Simulation summary

formula & system & theory & remark & result \\
\hline
dual cation-doped m-Hf$_{0.5}$Zr$_{0.5}$O$_{2}$ (P21/c) with Y on 6.25% and Ga on 6.25% of cation sites and charge-compensating vacancies on 3.12% of O sites & relaxed lattice parameters and positions (zero stress), one Hf$_{14}$Zr$_{14}$Y$_{2}$Ga$_{2}$O$_{62}$ SQS, no configurational averaging & r2SCAN+rVV10 & - & effective CN of Ga 4.8; mean interatomic distance from Ga to its bonded neighbors 1.972 Å; effective CN of O 3.3; mean interatomic distance from O to its bonded neighbors 2.124 Å \\
Ir(111) surface with a 1/4 ML (2×2) oxygen overlayer in fcc hollow sites & C atom (bonded to 3 H and N; C-N 1.38 Å) of intact adsorbed SiMe3(NMe2), areal coverage of 0.98 per square nanometer & PBEsol ΔSCF on r2SCAN+rVV10 geometries & not checked against measurements; at best metastable, as a reacted form is lower & C 1s binding energy plus the adsorbate-free surface's work function, minus the 1s binding energy of C bonded to 3 H and one N in gas-phase Me3SiNMe2 -0.70 eV \\